crystal & space group & theory & result \\
\hline
GaN: GaN with 2 C and 1 Si added, and 1 Ga and 1 N removed, in charge state +2, structure 7e5a46 & - & DFT (r2SCAN) & energy referenced to the starting point -1.50 eV \\
Ni₃Cu₂Be₄Zn₂ & I4/mmm, #139 & r2SCAN, with faces that PET-OMat relaxed and DFT didn't & E_form (5 nm NP, MLFF-only slab relaxation) -0.168 eV atom⁻¹ \\